SrSiS2 (P2_1/m), temperature: 300
functional: Boltzmann equation in PET-MAD (on a structure that the potential relaxed and DFT didn't)
mean lattice thermal conductivity at 300 K by the Boltzmann equation in a learned potential: 5.60 W/(m K)
lattice thermal conductivity in its best direction at 300 K by the Boltzmann equation in a learned potential: 8.30 W/(m K)
lattice thermal conductivity in its worst direction at 300 K by the Boltzmann equation in a learned potential: 2.40 W/(m K)
ratio of the best direction's lattice thermal conductivity to the worst's at 300 K by the Boltzmann equation in a learned potential: 3.51
mean lattice thermal conductivity with one isotope of each element at 300 K by the Boltzmann equation in a learned potential: 5.60 W/(m K)
mean width of the phonons, as a share of their frequency, at 300 K by the Boltzmann equation in a learned potential: 1.3 %

OsSbS (P2_1/c), temperature: 300
functional: Boltzmann equation in PET-MAD, on a structure that the potential relaxed and DFT didn't
mean lattice thermal conductivity at 300 K by the Boltzmann equation in a learned potential: 28.85 W/(m K)
lattice thermal conductivity in its best direction at 300 K by the Boltzmann equation in a learned potential: 30.18 W/(m K)
lattice thermal conductivity in its worst direction at 300 K by the Boltzmann equation in a learned potential: 27.77 W/(m K)
ratio of the best direction's lattice thermal conductivity to the worst's at 300 K by the Boltzmann equation in a learned potential: 1.09
mean lattice thermal conductivity with one isotope of each element at 300 K by the Boltzmann equation in a learned potential: 29.43 W/(m K)
mean width of the phonons, as a share of their frequency, at 300 K by the Boltzmann equation in a learned potential: 0.3 %

K2NbAsO2 (Cmc2_1), temperature: 300
functional: Boltzmann equation in PET-MAD, on a structure that the potential relaxed and DFT didn't
mean lattice thermal conductivity at 300 K by the Boltzmann equation in a learned potential: 0.88 W/(m K)
lattice thermal conductivity in its best direction at 300 K by the Boltzmann equation in a learned potential: 0.95 W/(m K)
lattice thermal conductivity in its worst direction at 300 K by the Boltzmann equation in a learned potential: 0.76 W/(m K)
ratio of the best direction's lattice thermal conductivity to the worst's at 300 K by the Boltzmann equation in a learned potential: 1.25
mean lattice thermal conductivity with one isotope of each element at 300 K by the Boltzmann equation in a learned potential: 0.88 W/(m K)
mean width of the phonons, as a share of their frequency, at 300 K by the Boltzmann equation in a learned potential: 6.1 %

YSbO4 (P2/c), temperature: 300
functional: Boltzmann equation in PET-MAD, on a structure that the potential relaxed and DFT didn't
mean lattice thermal conductivity at 300 K by the Boltzmann equation in a learned potential: 6.91 W/(m K)
lattice thermal conductivity in its best direction at 300 K by the Boltzmann equation in a learned potential: 7.78 W/(m K)
lattice thermal conductivity in its worst direction at 300 K by the Boltzmann equation in a learned potential: 5.36 W/(m K)
ratio of the best direction's lattice thermal conductivity to the worst's at 300 K by the Boltzmann equation in a learned potential: 1.45
mean lattice thermal conductivity with one isotope of each element at 300 K by the Boltzmann equation in a learned potential: 6.92 W/(m K)
mean width of the phonons, as a share of their frequency, at 300 K by the Boltzmann equation in a learned potential: 1.6 %

CdGaSbS (R3m), temperature: 300, grain: 50
functional: Boltzmann equation in PET-MAD (on a structure that the potential relaxed and DFT didn't)
mean lattice thermal conductivity at 300 K by the Boltzmann equation in a learned potential: 11.10 W/(m K)
lattice thermal conductivity in its best direction at 300 K by the Boltzmann equation in a learned potential: 11.70 W/(m K)
lattice thermal conductivity in its worst direction at 300 K by the Boltzmann equation in a learned potential: 9.80 W/(m K)
ratio of the best direction's lattice thermal conductivity to the worst's at 300 K by the Boltzmann equation in a learned potential: 1.20
mean lattice thermal conductivity with one isotope of each element at 300 K by the Boltzmann equation in a learned potential: 11.30 W/(m K)
mean width of the phonons, as a share of their frequency, at 300 K by the Boltzmann equation in a learned potential: 1.1 %

Be2ThSe4 (Cccm), temperature: 300, grain: 50
functional: Boltzmann equation in PET-MAD, on a structure that the potential relaxed and DFT didn't
mean lattice thermal conductivity at 300 K by the Boltzmann equation in a learned potential: 4.56 W/(m K)
lattice thermal conductivity in its best direction at 300 K by the Boltzmann equation in a learned potential: 4.75 W/(m K)
lattice thermal conductivity in its worst direction at 300 K by the Boltzmann equation in a learned potential: 4.34 W/(m K)
ratio of the best direction's lattice thermal conductivity to the worst's at 300 K by the Boltzmann equation in a learned potential: 1.10
mean lattice thermal conductivity with one isotope of each element at 300 K by the Boltzmann equation in a learned potential: 4.68 W/(m K)
mean width of the phonons, as a share of their frequency, at 300 K by the Boltzmann equation in a learned potential: 1.0 %

SrPtRh2O6 (Cmcm), temperature: 300
functional: Boltzmann equation in PET-MAD, on a structure that the potential relaxed and DFT didn't
mean lattice thermal conductivity at 300 K by the Boltzmann equation in a learned potential: 20.26 W/(m K)
lattice thermal conductivity in its best direction at 300 K by the Boltzmann equation in a learned potential: 28.83 W/(m K)
lattice thermal conductivity in its worst direction at 300 K by the Boltzmann equation in a learned potential: 4.97 W/(m K)
ratio of the best direction's lattice thermal conductivity to the worst's at 300 K by the Boltzmann equation in a learned potential: 5.81
mean lattice thermal conductivity with one isotope of each element at 300 K by the Boltzmann equation in a learned potential: 20.37 W/(m K)
mean width of the phonons, as a share of their frequency, at 300 K by the Boltzmann equation in a learned potential: 0.6 %

Ba2RhTaO6 (Fm-3m), temperature: 300
functional: Boltzmann equation in PET-MAD (on a structure that the potential relaxed and DFT didn't)
mean lattice thermal conductivity at 300 K by the Boltzmann equation in a learned potential: 9.00 W/(m K)
lattice thermal conductivity in its best direction at 300 K by the Boltzmann equation in a learned potential: 9.00 W/(m K)
lattice thermal conductivity in its worst direction at 300 K by the Boltzmann equation in a learned potential: 9.00 W/(m K)
ratio of the best direction's lattice thermal conductivity to the worst's at 300 K by the Boltzmann equation in a learned potential: 1.00
mean lattice thermal conductivity with one isotope of each element at 300 K by the Boltzmann equation in a learned potential: 9.10 W/(m K)
mean width of the phonons, as a share of their frequency, at 300 K by the Boltzmann equation in a learned potential: 1.5 %

Cs2GeAs2 (Ibam), temperature: 300
functional: Boltzmann equation in PET-OMAD, on a structure that the potential relaxed and DFT didn't
mean lattice thermal conductivity at 300 K by the Boltzmann equation in a learned potential: 0.64 W/(m K)
lattice thermal conductivity in its best direction at 300 K by the Boltzmann equation in a learned potential: 1.19 W/(m K)
lattice thermal conductivity in its worst direction at 300 K by the Boltzmann equation in a learned potential: 0.28 W/(m K)
ratio of the best direction's lattice thermal conductivity to the worst's at 300 K by the Boltzmann equation in a learned potential: 4.19
mean lattice thermal conductivity with one isotope of each element at 300 K by the Boltzmann equation in a learned potential: 0.65 W/(m K)
mean width of the phonons, as a share of their frequency, at 300 K by the Boltzmann equation in a learned potential: 5.0 %

YbB2Se4 (Cccm), temperature: 300, grain: 50
functional: Boltzmann equation in PET-OMat, on a structure that the potential relaxed and DFT didn't
mean lattice thermal conductivity at 300 K by the Boltzmann equation in a learned potential: 2.98 W/(m K)
lattice thermal conductivity in its best direction at 300 K by the Boltzmann equation in a learned potential: 4.25 W/(m K)
lattice thermal conductivity in its worst direction at 300 K by the Boltzmann equation in a learned potential: 2.29 W/(m K)
ratio of the best direction's lattice thermal conductivity to the worst's at 300 K by the Boltzmann equation in a learned potential: 1.85
mean lattice thermal conductivity with one isotope of each element at 300 K by the Boltzmann equation in a learned potential: 3.12 W/(m K)
mean width of the phonons, as a share of their frequency, at 300 K by the Boltzmann equation in a learned potential: 1.6 %

ilmenite-type magnesium titanate, temperature: 300, grain: 20
functional: Boltzmann equation in PET-MAD, on a structure that the potential relaxed and DFT didn't
mean lattice thermal conductivity at 300 K by the Boltzmann equation in a learned potential: 12.43 W/(m K)
lattice thermal conductivity in its best direction at 300 K by the Boltzmann equation in a learned potential: 12.44 W/(m K)
lattice thermal conductivity in its worst direction at 300 K by the Boltzmann equation in a learned potential: 12.43 W/(m K)
ratio of the best direction's lattice thermal conductivity to the worst's at 300 K by the Boltzmann equation in a learned potential: 1.00
mean lattice thermal conductivity with one isotope of each element at 300 K by the Boltzmann equation in a learned potential: 12.58 W/(m K)
mean width of the phonons, as a share of their frequency, at 300 K by the Boltzmann equation in a learned potential: 1.8 %
observed: thermal conductivity 7.53 W/(m K) (commercial dielectric ceramic grade)

KBaAlF6 (F-43m), temperature: 300
functional: Boltzmann equation in PET-MAD, on a structure that the potential relaxed and DFT didn't
mean lattice thermal conductivity at 300 K by the Boltzmann equation in a learned potential: 1.99 W/(m K)
lattice thermal conductivity in its best direction at 300 K by the Boltzmann equation in a learned potential: 1.99 W/(m K)
lattice thermal conductivity in its worst direction at 300 K by the Boltzmann equation in a learned potential: 1.99 W/(m K)
ratio of the best direction's lattice thermal conductivity to the worst's at 300 K by the Boltzmann equation in a learned potential: 1.00
mean lattice thermal conductivity with one isotope of each element at 300 K by the Boltzmann equation in a learned potential: 1.99 W/(m K)
mean width of the phonons, as a share of their frequency, at 300 K by the Boltzmann equation in a learned potential: 5.7 %

La4AsO4I (P4/mmm), temperature: 300
functional: Boltzmann equation in PET-MAD, on a structure that the potential relaxed and DFT didn't
mean lattice thermal conductivity at 300 K by the Boltzmann equation in a learned potential: 7.18 W/(m K)
lattice thermal conductivity in its best direction at 300 K by the Boltzmann equation in a learned potential: 9.64 W/(m K)
lattice thermal conductivity in its worst direction at 300 K by the Boltzmann equation in a learned potential: 2.25 W/(m K)
ratio of the best direction's lattice thermal conductivity to the worst's at 300 K by the Boltzmann equation in a learned potential: 4.29
mean lattice thermal conductivity with one isotope of each element at 300 K by the Boltzmann equation in a learned potential: 7.18 W/(m K)
mean width of the phonons, as a share of their frequency, at 300 K by the Boltzmann equation in a learned potential: 1.3 %

PbHfB2O6 (R-3), temperature: 300
functional: Boltzmann equation in PET-OMat (on a structure that the potential relaxed and DFT didn't)
mean lattice thermal conductivity at 300 K by the Boltzmann equation in a learned potential: 2.10 W/(m K)
lattice thermal conductivity in its best direction at 300 K by the Boltzmann equation in a learned potential: 2.30 W/(m K)
lattice thermal conductivity in its worst direction at 300 K by the Boltzmann equation in a learned potential: 1.70 W/(m K)
ratio of the best direction's lattice thermal conductivity to the worst's at 300 K by the Boltzmann equation in a learned potential: 1.33
mean lattice thermal conductivity with one isotope of each element at 300 K by the Boltzmann equation in a learned potential: 2.10 W/(m K)
mean width of the phonons, as a share of their frequency, at 300 K by the Boltzmann equation in a learned potential: 3.3 %

MgAuScS3 (P3m1), temperature: 300
functional: Boltzmann equation in PET-OMAD, on a structure that the potential relaxed and DFT didn't
mean lattice thermal conductivity at 300 K by the Boltzmann equation in a learned potential: 2.86 W/(m K)
lattice thermal conductivity in its best direction at 300 K by the Boltzmann equation in a learned potential: 3.57 W/(m K)
lattice thermal conductivity in its worst direction at 300 K by the Boltzmann equation in a learned potential: 1.43 W/(m K)
ratio of the best direction's lattice thermal conductivity to the worst's at 300 K by the Boltzmann equation in a learned potential: 2.50
mean lattice thermal conductivity with one isotope of each element at 300 K by the Boltzmann equation in a learned potential: 2.88 W/(m K)
mean width of the phonons, as a share of their frequency, at 300 K by the Boltzmann equation in a learned potential: 2.9 %

ThOsTe3 (Cmcm), temperature: 300
functional: Boltzmann equation in PET-MAD, on a structure that the potential relaxed and DFT didn't
mean lattice thermal conductivity at 300 K by the Boltzmann equation in a learned potential: 2.76 W/(m K)
lattice thermal conductivity in its best direction at 300 K by the Boltzmann equation in a learned potential: 3.59 W/(m K)
lattice thermal conductivity in its worst direction at 300 K by the Boltzmann equation in a learned potential: 2.12 W/(m K)
ratio of the best direction's lattice thermal conductivity to the worst's at 300 K by the Boltzmann equation in a learned potential: 1.69
mean lattice thermal conductivity with one isotope of each element at 300 K by the Boltzmann equation in a learned potential: 2.79 W/(m K)
mean width of the phonons, as a share of their frequency, at 300 K by the Boltzmann equation in a learned potential: 1.2 %